DFT results

* PtSbS4 [C2/m, #12]: r²SCAN+rVV10 real relative permittivity (n² − k²) at 633 nm 13, imaginary part of the dielectric function at 633 nm 4.9
* BaCuSb [P6_3/mmc, #194]: r²SCAN+rVV10 real relative permittivity (n² − k²) at 633 nm 13, imaginary part of the dielectric function at 633 nm 21
* Pt2ZnIn2 [P-3m1, #164]: r2SCAN real relative permittivity (n² − k²) at 633 nm 3.5, imaginary part of the dielectric function at 633 nm 9.1
* Ca4Pd [I4_1/amd, #141]: r2SCAN real relative permittivity (n² − k²) at 633 nm -8.5, imaginary part of the dielectric function at 633 nm 4.7
* Ba2Pd6SnB [R-3m]: r2SCAN real relative permittivity (n² − k²) at 633 nm 1.8, imaginary part of the dielectric function at 633 nm 20
* PdSiSb [P2_1/c, #14]: r2SCAN real relative permittivity (n² − k²) at 633 nm 17, imaginary part of the dielectric function at 633 nm 35
* La2Mg5 [Ibam]: r2SCAN real relative permittivity (n² − k²) at 633 nm -9.2, imaginary part of the dielectric function at 633 nm 21
* Zr6PtC4 [Cmcm, #63]: r2SCAN real relative permittivity (n² − k²) at 633 nm 2.1, imaginary part of the dielectric function at 633 nm 12
* RhZn3Ga [P2_13, #198]: r2SCAN real relative permittivity (n² − k²) at 633 nm 0.63, imaginary part of the dielectric function at 633 nm 24
* La2Zn3Al5 [Ibam, #72]: r2SCAN real relative permittivity (n² − k²) at 633 nm 0.85, imaginary part of the dielectric function at 633 nm 29
* Ba8PdPt2In [P2/m]: r2SCAN real relative permittivity (n² − k²) at 633 nm -7.0, imaginary part of the dielectric function at 633 nm 10
* Zr4CON2 [P2/m, #10]: r2SCAN real relative permittivity (n² − k²) at 633 nm -12, imaginary part of the dielectric function at 633 nm 9.3
* Zn3InGa2 [C2/m, #12]: r2SCAN real relative permittivity (n² − k²) at 633 nm -38, imaginary part of the dielectric function at 633 nm 32
* Ba2SrIn2 [P-3m1]: r2SCAN real relative permittivity (n² − k²) at 633 nm -5.3, imaginary part of the dielectric function at 633 nm 13
* Sc5NiCu4 [P4/mmm]: r2SCAN real relative permittivity (n² − k²) at 633 nm -2.3, imaginary part of the dielectric function at 633 nm 6.4
* Cu2PdGeSe4 [I-42m, #121]: r2SCAN real relative permittivity (n² − k²) at 633 nm 0.35, imaginary part of the dielectric function at 633 nm 6.0